First-principles data

[PBEsol] Pd2Pt8As3Se5 [P1, no. 1]: electrical resistivity of a square nanowire 8 nm wide at 300 K = 66.5 uOhm cm
[PBEsol] MgPd5Te2 [I4/mmm, no. 139]: electrical resistivity of a square nanowire 8 nm wide at 300 K = 48.9 uOhm cm
[PBEsol] TiV2C3 [P-3m1, no. 164]: electrical resistivity of a square nanowire 8 nm wide at 300 K = 48.2 uOhm cm
[PBEsol] Zr3B4S [P63/mmc, no. 194]: electrical resistivity of a square nanowire 8 nm wide at 300 K = 32.0 uOhm cm
[PBEsol] ScCoB2 [Cmcm, no. 63]: electrical resistivity of a square nanowire 8 nm wide at 300 K = 20.0 uOhm cm
[PBEsol] zirconium disilicide (ZrSi2) [P42/nmc, no. 137]: electrical resistivity of a square nanowire 8 nm wide at 300 K = 37.6 uOhm cm
[PBEsol] Na3MgP [P4/nmm, no. 129]: electrical resistivity of a square nanowire 8 nm wide at 300 K = 32.4 uOhm cm
[PBEsol] RuRh3Be16Al4 [P3m1]: electrical resistivity of a square nanowire 8 nm wide at 300 K = 45.7 uOhm cm
[PBEsol] ScZr3C4 [Pm-3m, no. 221]: electrical resistivity of a square nanowire 8 nm wide at 300 K = 16.5 uOhm cm
[PBEsol] Rh3Sn2Bi [P-62m, no. 189]: electrical resistivity of a square nanowire 8 nm wide at 300 K = 11.4 uOhm cm
[PBEsol] AlB2-type VB2 [P6/mmm]: electrical resistivity of a square nanowire 8 nm wide at 300 K = 13.8 uOhm cm
[PBEsol] Ta9IrSb2 [P-3]: electrical resistivity of a square nanowire 8 nm wide at 300 K = 305.9 uOhm cm
[PBEsol] Ti2AlC MAX phase: electrical resistivity of a square nanowire 8 nm wide at 300 K = 16.8 uOhm cm
[r2SCAN] molybdenum monophosphide (MoP) [P-6m2, no. 187]: electrical resistivity of a square nanowire 8 nm wide at 300 K = 17.2 uOhm cm, Drude momentum relaxation time of electrons at 300 K in r2SCAN, with any spin-orbit coupling correction included = 14.5 fs, r2SCAN Ziman electron-phonon resistivity at 77 K, SOC-corrected where applicable = 0.96 uOhm cm, ħω_p (r2SCAN, incl. any SOC correction) = 5.51 eV, phonon-limited TCR at 300 K (r2SCAN, including any SOC correction) = 0.411 % per K, r2SCAN electrical resistivity anisotropy ratio (max/min, including any SOC correction) = 1.38
[PBEsol] Rh8ZnGeSi2 [Pm, no. 6]: electrical resistivity of a square nanowire 8 nm wide at 300 K = 62.0 uOhm cm
[PBEsol] LiTi3N4 [Pm-3m, no. 221]: electrical resistivity of a square nanowire 8 nm wide at 300 K = 27.8 uOhm cm